Simulation summary

| Compound | Symmetry | System | Theory | Remark | Result |
|---|---|---|---|---|---|
| ordered CdSe$_{0.5}$Te$_{0.5}$ | P4/nmm, #129 | (100) surface plane, thickness t = 4.2 Å | hybrid DFT (HSE06) | - | CBM depth below vacuum 3.85 eV |
| Bi$_2$FeGd$_6$ | P-62m, #189 | bismuth-site antimony, on 1 of 6 sublattice sites | DFT (r2SCAN) | - | substitution energy -0.56 eV |
| NbTi$_5$CN$_5$ | P3m1, #156 | neutral titanium vacancy (site 5 of 5), 48-atom supercell, referenced to the pure elements | DFT (r2SCAN) | - | formation energy 3.04 eV |
| Ag | - | (311)-cut slab, ca. 10 Å thick, outermost silver exchanged for platinum | DFT (PBEsol) | - | D(E) averaged from about 0.2 eV below to about 0.2 eV above E$_F$ 0.466 states/eV per atom |
| Mo2SSeTe2 | Cm | - | PET-MAD-S 1.6+D3(BJ) (machine-learned potential) | - | softest optical mode frequency at q = 0 (negative if unstable) 89.80 cm⁻¹ |
| ZnSrF$_5$ | C2/c, #15 | strontium-site lanthanum, on 1 of 4 sublattice sites | r2SCAN+D4+SOC | doubtful: it includes the strain energy of another functional's geometry | substitution energy -5.31 eV |
| BaLa4FeCu4O13 | P4/m | neutral O vacancy (next to 1 Cu and 1 Fe), 46-atom cell | DFT (r2SCAN) | - | D(E) averaged from about 0.4 eV below to about 0.4 eV above E$_F$ 0.136 states/eV per atom; spin polarisation of the electronic states near the Fermi level 8.59 %; maximum spin magnetic moment on a single atom 3.712 μB |
| TcCs$_2$Br$_6$ | Fm-3m, #225 | (110) surface plane, thickness t = 7.4 Å | r2SCAN+SOC | - | WF 5.51 eV |